{"compound": "tetragonal GaB2P3", "space_group": "I-4m2, #119", "system": "silicon incorporated on the phosphorus sublattice (SiP) (next to 2 B), substitution level 1/15", "method": "RPBE", "remark": "doubtful: it includes the strain energy of another functional's geometry", "substitutional energy [eV]": 0.94}
{"compound": "cubic Cs2SnI6", "space_group": "Fm-3m, #225", "system": "neutral tin on the iodine site (SnI), 36-atom supercell", "method": "DFT-r2SCAN", "remark": "doubtful: the moment doesn't fit the electron count, so bands are partly filled on this k-mesh", "calculated energy gap between occupied and unoccupied states [eV]": 0.000}
{"compound": "α-cristobalite SiO2(001) surface", "space_group": "P4_12_12, #92", "system": "film thickness 5.3 Å", "method": "DFT-PBE", "average nearest-neighbor distance [angstrom]": 1.576, "z_max − z_min of the slab's atomic positions [angstrom]": 4.358, "shortest nearest-neighbor distance [angstrom]": 1.525}
{"compound": "orthorhombic TiRe(010) surface", "space_group": "Cmmm, #65", "system": "film thickness 13.7 Å", "method": "DFT-PBE", "surface energy [J/m^2]": 2.54}
{"compound": "NbWMo2S8", "space_group": "P-6m2", "method": "optB88-vdW", "average DOS within approximately ±0.4 eV of the Fermi level [states/eV per atom]": 0.191, "Voigt–Reuss–Hill shear modulus [GPa]": 35.53, "Hill-averaged Young's modulus [GPa]": 89.25, "elastic stiffness coefficient c11 [GPa]": 214.8, "elastic stiffness coefficient c12 [GPa]": 62.95, "elastic stiffness coefficient c13 [GPa]": 12.45}
{"compound": "full-Heusler NbFe2Al", "space_group": "Fm-3m", "system": "(110) surface, 10.5 Å film", "method": "DFT-r2SCAN", "remark": "doubtful", "workfunction [eV]": 4.50}
{"compound": "rhombohedral ordered GaP0.25As0.75", "space_group": "R3m, #160", "system": "neutral gallium interstitial (Ga(i)), 32-atom supercell", "method": "DFT-PBEsol", "largest host-atom relaxation distance [angstrom]": 0.212}
{"compound": "orthorhombic PtPdGe2(100) surface", "space_group": "Pmn2_1, #31", "system": "film thickness 7.3 Å", "method": "vdW-DF-cx", "remark": "doubtful: it includes the strain energy of another functional's geometry", "surface energy [J/m^2]": 1.55}
{"compound": "monoclinic In2GeSiO7", "space_group": "Cm, #8", "method": "HSE06+D3(BJ)-ATM", "calculated largest spacing between adjacent energy levels near the Fermi level [eV]": 4.250, "calculated energy gap between occupied and unoccupied states [eV]": 4.250}
{"compound": "In2GaAl3P3As3", "space_group": "Cm", "system": "(010) surface, 12.1 Å film", "method": "DFT-PBEsol", "surface energy [J/m^2]": 0.77}
{"compound": "rhombohedral LaMn2Ge", "space_group": "R-3m, #166", "method": "PET-OMat-S (machine-learned potential)", "V/N [Å³/atom]": 19.4}
{"compound": "monoclinic ordered Hf0.5Zr0.5Se2", "space_group": "C2/m, #12", "system": "two-dimensional structure, 1 ML", "method": "DFT (LDA)", "E_vac − E_VBM [eV]": 5.73}
{"compound": "orthorhombic HfWO5", "space_group": "Pmma, #51", "system": "neutral hafnium vacancy (VHf), 28-atom supercell", "method": "DFT-PBEsol", "total spin magnetic moment of the cell [μ_B]": 4}
{"compound": "Mg4ZnO5", "space_group": "Immm", "system": "(010) surface, 8.4 Å film", "method": "DFT (LDA)", "remark": "doubtful: it includes the strain energy of another functional's geometry", "surface energy [J/m^2]": 1.31}
{"compound": "orthorhombic ordered Hf0.5Ti0.5Si2(010) surface", "space_group": "Amm2, #38", "system": "film thickness 3.6 Å", "method": "DFT-PBE", "calculated electronic band gap [eV]": 0.00}
{"compound": "monoclinic ScInGa2O6", "space_group": "Cm, #8", "method": "RPBE", "remark": "doubtful: it includes the strain energy of another functional's geometry", "ΔH_mix relative to InGaO3 (Cm) and ScGaO3 (Cm) [meV per atom]": 4.523}
{"compound": "tetragonal LaNbO4(001) surface", "space_group": "I4_1/a, #88", "system": "film thickness 5.7 Å", "method": "DFT-PBE", "E_vac − E_VBM [eV]": 6.76}
{"compound": "trigonal HfPt2S6", "space_group": "P-31m, #162", "method": "r2SCAN+D3(BJ)", "reciprocal of the direction-averaged inverse hole effective mass [m0]": 0.705}
{"compound": "monoclinic WNbSi4", "space_group": "C2/m, #12", "system": "rhenium incorporated on the niobium sublattice (ReNb), substitution level 1/6", "method": "DFT-r2SCAN", "average DOS within approximately ±0.4 eV of the Fermi level [states/eV per atom]": 0.230}
{"compound": "orthorhombic Ta2CN", "space_group": "Imm2, #44", "method": "DFT-PBEsol", "calculated electronic band gap [eV]": 0.00}
{"compound": "orthorhombic ordered Hf0.4Ti0.6N(001) surface", "space_group": "Immm, #71", "system": "film thickness 7.6 Å", "method": "PET-OMAD-S (machine-learned potential)", "surface energy [J/m^2]": 2.80}
{"compound": "B20 NiSi(001) surface", "space_group": "P2_13, #198", "system": "film thickness 6.8 Å", "method": "vdW-DF-cx", "workfunction [eV]": 4.62, "measured": "NiSi (Pnma): work function = 4.84 eV (approximate value)"}
{"compound": "orthorhombic TiIrO4", "space_group": "Cmmm, #65", "method": "DFT-r2SCAN", "a-axis length [angstrom]": 6.425, "lattice parameter b [angstrom]": 6.460, "c [angstrom]": 3.064}
{"compound": "perovskite KNiF3", "space_group": "Pm-3m", "system": "Au substituting for Ni, 1 in 6", "method": "SCAN", "total spin magnetic moment of the cell [μ_B]": 1, "largest atomic spin magnetic moment [μ_B]": 1.708}
{"compound": "orthorhombic TaNbO5", "space_group": "Pmc2_1, #26", "method": "DFT-PBEsol", "average distance from Nb to its 5 nearest neighbors [angstrom]": 1.921}
{"compound": "trigonal Ta2Si3C5", "space_group": "P3m1, #156", "system": "boron incorporated on the carbon sublattice (BC) (site 5 of 5), doped with 5% boron", "method": "DFT-PBE", "average DOS within approximately ±0.4 eV of the Fermi level [states/eV per atom]": 0.203}
{"compound": "rhombohedral Al2O3(11-20) surface", "space_group": "R3m, #160", "system": "film thickness 9.1 Å", "method": "DFT-PBE", "E_vac − E_VBM [eV]": 6.57}
{"compound": "orthorhombic MgZn2Se3", "space_group": "Imm2, #44", "method": "DFT-r2SCAN", "formation energy [eV/atom]": -1.04}
{"compound": "rhombohedral Cd2SiGeO6", "space_group": "R-3, #148", "method": "MACE-MPA-0 (machine-learned potential)", "bulk modulus B0 [GPa]": 202}
{"compound": "zinc-blende InSb(110) surface", "space_group": "F-43m, #216", "system": "film thickness 6.9 Å", "method": "MS2", "remark": "doubtful: it includes the strain energy of another functional's geometry", "surface energy [J/m^2]": 0.48}
{"compound": "tetragonal LaIrSi3", "space_group": "I4mm, #107", "system": "aluminum incorporated on the silicon sublattice (AlSi) (5-fold site), doped with 16.7% aluminum", "method": "DFT-r2SCAN", "a-axis length [angstrom]": 4.313, "c [angstrom]": 9.922, "average bond length at the dopant site (5 nearest neighbors) [angstrom]": 2.642, "per-atom volume change ΔV/V0 [%]": 1.677}
{"compound": "MoSTe", "system": "sheet", "method": "DFT-HSE06", "remark": "doubtful", "E_vac − E_VBM [eV]": 4.84}